Computed values

Calculations on SrMg6In2 in P4/mmm with r2SCAN yield a states at the Fermi level of 0.38 per eV per atom.
Calculations on Hf3Zr3GaBi2 in P-62m with r2SCAN yield a unscreened plasma energy of free electrons of 1.98 eV, a least unscreened plasma energy over polarisations of 1.37 eV, a lowest plasmon of 17.01 eV, a sunlight absorbed by an opaque piece of 47 %, a daylight through a 10 nm film of 27 % and a width of hyperbolic range of 0.00 eV.
Calculations on CaGa$_{3}$Zn$_{2}$ in Immm, No. 71 with r2SCAN yield a volume of 19 Å³/atom.
With r2SCAN, we obtain for CLa$_{6}$Pt$_{3}$ in P2$_{1}$/c, No. 14 a mean Bader charge (La) of 1.33 e, a mean Bader charge (Pt) of -1.99 e and a mean Bader charge (C) of -2.01 e.